First-principles data

Calculations on rhombohedral Sb3As (No. 166) (biaxial ε_∥ = -1.5%, (0001) plane) with PBE (remark: doubtful) yield a strain energy of 4.006 meV atom⁻¹.

Calculations on cubic copper silver chloride (Cu3AgCl4) (No. 215) with GFN1-xTB (tight binding) yield a B_0 of 55 GPa.

Calculations on monoclinic Ti2V2Si3Pd (No. 6) (under uniaxial strain of -1% in the [001] direction) with r²SCAN yield a density of states within about 0.2 eV of the Fermi energy of 0.699 states/eV per atom, a strain energy of 0.664 meV atom⁻¹ and a uniaxial tensile stress (negative in compression) of -1.341 GPa.

Calculations on AuReO4 (I41/a) with PBEsol0 yield a calculated minimum direct energy gap of 3.673 eV.